Calculated properties

InSbO3, 2D sheet by r²SCAN → ionization potential 5.8 eV
HfTi2GeO8 [Immm], (001) surface, 9.8 Å film by LDA+U → ionization potential 7.2 eV
RbK2H2F [I4/mmm], (110) slab, 11.2 Å film by r²SCAN → ionization potential 3.8 eV
BeCdSe2 [Pna21], (100) surface, 13.5 Å film by HISS → ionization potential 6.7 eV
Pb4SnSSe4 [I4/m], (100) slab, 19.1 Å film by LDA → ionization potential 4.8 eV
NaGeBiTe3 [P3m1], (11-20) slab, 6.5 Å film by GGA-PBEsol → ionization potential 4.6 eV
Ag2AuGaF6 [C2/m], (010) slab, 4.3 Å film by WC → ionization potential 6.4 eV
InGa3Se3S, neutral Se vacancy (next to 1 Ga and 2 In) in a sheet, 32-atom cell by rVV10 (remark: doubtful) → ionization potential 5.6 eV
Mg2RuH6 [Fm-3m], (111) slab, 7.6 Å film by r²SCAN → ionization potential 5.4 eV
YFBr2, I substituting for Br in a sheet, 1 in 18 by GGA-PBEsol → ionization potential 7.1 eV
Hg5S3Se2 [C2], (100) slab, 9.5 Å film by WC → ionization potential 5.6 eV
CaZnPH [R-3m], (11-20) slab, 6.0 Å film by HSE06 → ionization potential 4.6 eV
InGa2Al2P5 [Cm], (010) surface, 5.9 Å film by GGA-PBEsol → ionization potential 5.5 eV
Mg2Al2Se3Te2 [P-3m1], sheet, 1 layer by LDA → ionization potential 5.0 eV
SrTl2O2 [R-3m], 2D sheet, 2 layers by HISS → ionization potential 5.8 eV
sodium borohydride [P42/nmc], (110) slab, 9.0 Å film by WC → ionization potential 7.0 eV